Simulation summary

Be(Al) in Al1 N1 (charge 0, spin 1/2, about C3v symmetry, nucleus: Be with 3 N at 1.72 Å, part of the defect, 2.57 Å from the atom with the most spin) was studied in HSE06, where its ⁹Be hyperfine eigenvalue with the smallest magnitude equals 0.12 MHz, its ⁹Be hyperfine tensor principal value intermediate in absolute size equals 1.89 MHz and its largest-magnitude principal ⁹Be hyperfine value equals 1.89 MHz.